{"compound": "B for Si in plane 4 (site 1, with 4 Si as neighbours) at a contact of amorphous Ti0.50Si0.50 on Si, wide sample 1", "method": "r2SCAN meta-GGA", "volume added by the dopant [Å³]": -9.10, "energy left once the dopant is taken out [eV]": -0.00032, "volume change left once the dopant is taken out, in size [Å³]": 0.16}
{"compound": "substitutional B on Si site 1 of plane 2, with 4 Si nearest neighbors, in sample 4 of an amorphous Ni0.50Si0.50 contact to Si", "method": "r2SCAN meta-GGA", "volume added by the dopant [Å³]": -11.1, "energy left once the dopant is taken out [eV]": 0.0016, "volume change left once the dopant is taken out, in size [Å³]": 0.083}
{"compound": "Al_Si defect coordinated to 2 Ge and 2 Si at site 1 in plane 3 of Si0.5Ge0.5/a-Ti0.62(Si,Ge)0.38 junction sample 1", "method": "r2SCAN meta-GGA", "volume added by the dopant [Å³]": 2.80, "energy left once the dopant is taken out [eV]": 0.00047, "volume change left once the dopant is taken out, in size [Å³]": 0.066}
{"compound": "substitutional Se on Si site 2 of plane 3, with 4 Si nearest neighbors, in sample 4 of an amorphous Ni0.50Si0.50 contact to Si", "method": "r2SCAN meta-GGA", "volume added by the dopant [Å³]": 5.22, "energy left once the dopant is taken out [eV]": 0.00069, "volume change left once the dopant is taken out, in size [Å³]": 0.32}